{"formula": "ordered KGa0.5Al0.5O2", "sg": "No. 10", "xc": "DFT-PBEsol", "elastic Debye temperature [K]": 596.8}
{"formula": "Hg3STe2", "sg": "No. 36", "xc": "Stillinger-Weber (force field)", "elastic Debye temperature [K]": 151.0}
{"formula": "ScTlSSe", "sg": "No. 187", "xc": "DFT-PBEsol", "elastic Debye temperature [K]": 250.5}
{"formula": "NiCu2Pt", "sg": "No. 123", "xc": "DFT-PBEsol", "elastic Debye temperature [K]": 335.9}
{"formula": "Sn2PbC", "sg": "I-42d", "xc": "DFT (LDA)", "elastic Debye temperature [K]": 263.1}
{"formula": "CaLaPd", "sg": "No. 107", "xc": "DFT-PBEsol", "elastic Debye temperature [K]": 185.3}
{"formula": "Pd4AgAu3", "sg": "No. 166", "xc": "EAM (force field)", "elastic Debye temperature [K]": 215.8}
{"formula": "FeMn2Pt2Ni4", "sg": "No. 71", "xc": "DFT (r2SCAN)", "remark": "not the ground state; doubtful", "elastic Debye temperature [K]": 361.0}